DFT results

Rb2CuTaSe4 (space group Fddd, no. 70), (010) facet, 6.9 Å film by DFT-HSE06 => calculated minimum direct energy gap 2.989 eV
CoPd, (10-10)-cut slab, about 9 Å thick ({211} on the underlying cubic axes) by TM => work function 4.8 eV
NbW3Se6Te2 (space group P3m1, no. 156), neutral tungsten-on-tellurium antisite (site 2 of 2), 36-atom cell by DFT-r2SCAN => electronic density of states near the Fermi level (within about 0.4 eV) 0.300 states/eV per atom
SrZn, (001)-cut slab, about 12 Å thick, with Cd for the outermost Zn by optB88-vdW => calculated energy band gap 0.0 eV
VMoTaO6 (space group P-421m) by DFT-PBEsol => electronic density of states near the Fermi level (within about 0.4 eV) 0.328 states/eV per atom
RhBi2 (space group P-1), neutral Rh vacancy (site 2 of 2), 24-atom cell by DFT-r2SCAN => mean outward relaxation of the nearest neighbours around the defect -0.011 Å, maximum host-atom displacement 0.217 Å
TaNbO5 (space group C2, no. 5), oxygen-site nitrogen (site 2 of 6), 5% N by SCAN0 => calculated gap between the highest occupied and lowest unoccupied levels 2.934 eV, M_tot per cell 1 μB, highest spin moment of any atom 0.585 μB
ScNi8P2 (space group C2/m, no. 12), (001) facet, 6.7 Å film by DFT-r2SCAN => work function 4.6 eV
V8Ru (space group I4/mmm, no. 139), vanadium-site chromium (next to 2 Ru and 6 V), 1 in 24 by DFT-r2SCAN => ΔE_sub 0.4 eV
LaNi2SnP (space group P4/nmm, no. 129) by DFT-PBEsol => bulk modulus 118 GPa
Hf2TiO6 (space group P4_2/mnm, no. 136), (001) facet, 18.7 Å film by DFT-r2SCAN => ionization potential (IP) 5.1 eV
Mn3CoNi4Al8 (space group I4/mmm, no. 139) by MACE-MPA-0 (machine-learned potential) => V/N 12 Å3/atom
Ti3PdAl2, (100)-cut slab, about 10 Å thick ({110} on the underlying tetragonal axes), with Ga for the outermost Al by DFT-PBEsol => magnetic moment per atom 0.2 Bohr magnetons per atom
Sn2Pt2SSe7 (space group Cm), sheet, 1 layer by TASK => hole effective mass (harmonic mean over directions) 0.452 m₀
Au2AlGaGe2Se8 (space group C2, no. 5) by SCAN0 (remark: doubtful: it includes the strain energy of another functional's geometry) => energy of mixing ΔE_mix (reference states: AuGaGeSe4 and AuAlGeSe4, both in space group I-4) 0.094 meV/atom
Ca3Cu2Ga9 (space group C2/m, no. 12), neutral gallium vacancy (6-fold site), 28-atom cell, from the pure elements by DFT-r2SCAN => defect formation enthalpy ΔHf 1.1 eV
RhP3 (space group Im-3, no. 204), rhodium-site silver, 1 in 8 by DFT-HSE06 => electronic density of states near the Fermi level (within about 0.4 eV) 0.158 states/eV per atom
Ga5N4As (space group R3m, no. 160), neutral oxygen in an interstitial position, 30-atom cell, from the pure elements by DFT-r2SCAN (remark: doubtful: a reported test of magnetic order or of stability may not show what is said of it) => defect formation enthalpy ΔHf -1.3 eV
Hf2ZnIn (space group P4/mmm, no. 123), (110) facet, 10.7 Å film by DFT-HSE06 (remark: doubtful: it includes the strain energy of another functional's geometry) => surface energy σ 1.6 J/m^2
Ag3Cu (space group R-3m, no. 166) by DFT-r2SCAN => electronic density of states near the Fermi level (within about 0.2 eV) 0.259 states/eV per atom, mean magnitude of the group velocity on the Fermi surface 13.38 10⁵ m/s
Ag2SiSTe2 (space group Cmc2_1, no. 36) by DFT-r2SCAN => hole effective mass (harmonic mean over directions) 0.682 m₀
Ni12Sn3Bi (space group P4/mmm, no. 123) by DFT-PBEsol => formation energy -0.1 eV per atom
Hf5In3, (110)-cut slab, about 11 Å thick ({100} on the underlying cubic axes), with Mg for the outermost In by WC => calculated energy band gap 0.0 eV
Pt4Cu2Al9 (space group P3m1, no. 156) by r2SCAN+SOC => electronic density of states near the Fermi level (within about 0.4 eV) 0.185 states/eV per atom
Pb2CdS3 (space group P-3m1, no. 164), sulfur-site bromine (next to 3 Cd and 3 Pb), 1 in 27 by DFT-r2SCAN => ΔE_sub 0.4 eV
RbICl (space group P-1), (100) surface, 18.3 Å film by r2SCAN+D3(BJ)-ATM => surface energy σ 0.2 J/m^2
Mg14InBi (space group P-6m2), neutral In interstitial, 48-atom cell, from the pure elements by DFT-r2SCAN (remark: doubtful) => defect formation enthalpy ΔHf 1.7 eV
TiAl3-type Pd3In (space group I4/mmm, no. 139), palladium-site rhodium (site 2 of 2), 1 in 24 by optPBE-vdW => electronic density of states near the Fermi level (within about 0.4 eV) 0.668 states/eV per atom
TiPdSi (space group P-62m), (10-10) surface, 9.2 Å film by DFT-PBEsol => electronic density of states near the Fermi level (within about 0.2 eV) 0.942 states/eV per atom
scheelite-type YVO4, yttrium-site antimony, 1 in 4 by rMS-RPBEl (remark: doubtful: it includes the strain energy of another functional's geometry) => ΔE_sub 7.1 eV
Co2Pt3 (space group I4/mmm, no. 139) by MACE-MPA-0 (machine-learned potential) => stiffness matrix element C44 120.2 GPa, νH 0.315, polycrystalline longitudinal sound velocity 4.804 km s⁻¹, isotropic aggregate VS 2.495 km s⁻¹, Debye temperature ΘD from the average sound velocity 345.0 K
Rh8Pt (space group I4/mmm, no. 139), (110) facet, 11.4 Å film by DFT (LDA) => electronic density of states near the Fermi level (within about 0.2 eV) 1.518 states/eV per atom